Simulation summary

Compound	Symmetry	Case	Functional	Remark	Result
Se1 Sn1 Te1 Zn1	R3m	-	DFT (PBE)	-	density of states N(E) averaged over approximately EF ± 0.4 eV 0.223 states/eV per atom
V2SbTeS	P21/m	-	DFT (PBE)	doubtful: it includes the strain energy of another functional's geometry	E_form -0.47 eV per atom
B2 N1 P1	R3m	(112̄0) facet, 7.2-Å-thick slab	DFT-LDA	-	E_vac − E_VBM 5.19 eV
orthorhombic lanthanum dititanate	Cmc2₁	N dopant on an O site (N_{O}) (site 2 of 7), N doping level: 7.14%	r2SCAN0	-	calculated energy of the lowest unoccupied state relative to the highest occupied state 3.067 eV; net spin magnetic moment per cell 1 μ_B; largest local spin magnetic moment μ_spin 0.627 μ_B